{"formula": "Lu/F co-substituted rutile TiO₂ (1 Ti-site Lu and 1 O-site F per 8 f.u.)", "case": "Imm2 symmetry, lowest in energy of the configurations tested, relaxed at zero stress, axes as in ideal rutile (a ≤ b)", "xc": "PBEsol on r2SCAN+rVV10 geometries", "remark": "this method missed its lab check", "aa component of the electronic dielectric tensor": 6.38, "ε∞ along b": 6.38, "high-frequency dielectric constant along c": 7.31}
{"formula": "WC (tungsten monocarbide)", "sg": "P6̄m2, no. 187", "case": "vacancies created by randomly removing C atoms, 24% of C sites, equivalent to 11.8 per 100 total lattice sites", "xc": "PBEsol", "typical C–C nearest-neighbor distance [Å]": 2.81, "typical nearest-neighbor distance from C to W [Å]": 2.15, "typical W–W nearest-neighbor distance [Å]": 2.79}